Computed values

We ran DFT (r2SCAN) on Mo4Al3Ge5 (P3212) and found that its shear modulus is 127 GPa and its E is 308 GPa.